hexagonal Sc2PBi in P63/mmc, pressure: 1 GPa
functional: r2SCAN meta-GGA
remark: without LO-TO splitting
top zone-centre optical mode: 305 cm^-1

MnNi3S4 in P-43m, -1.5% biaxial strain in the (110) plane
functional: PET-OMat-S (machine-learned potential)
remark: without LO-TO splitting
top zone-centre optical mode: 428 cm^-1